Simulation summary

Compound; Case; Functional; Remark; Result
substrate-free Hf0.5Zr0.5O2 film 2 cation layers thick, cut parallel to the (001) plane of the tetragonal P42/nmc crystal; indexed with a = 3.6 Å, b = 3.6 Å, c = 5.2 Å, alternating Hf/Zr layers, coverage of 2 H2O per 26 Å² surface cell on each side; r2SCAN+rVV10; "this method missed its lab check; the film left that phase as it relaxed, and what it became depends on the search; the bare film was held to its symmetry"; energy change from the bare film (per H2O taken up, negative if favorable) -1.411 eV
freestanding ZrO2 membrane with (001) faces and 6 cation layers, derived from the polar oIII polymorph (Pca2_1); polar along c, added OH⁻/H⁺ ion pairs at 1 per 27 Å² cell, anion on the positive face and cation on the negative; r2SCAN on r2SCAN+rVV10 geometries; "not checked against measurements; rough, as the bare film leaves this phase"; energy change from the bare film (per pair of charges put on the faces, taking up H2O, negative if favorable) -1.198 eV
substrate-free HfO2 film 8 cation layers thick, cut parallel to the (100) plane of the tetragonal P42/nmc crystal; Miller indices based on a 3.6 × 3.6 × 5.2 Å unit cell, each surface carrying 1 extra O in peroxide form per 37 Å² cell; r2SCAN on r2SCAN+rVV10 geometries; "not checked against measurements; it may have no barrier to the lower form; rough, as the bare film leaves this phase; only metastable"; energy change from the bare film (per O added as a peroxide, taking up O2, negative if favorable) 0.912 eV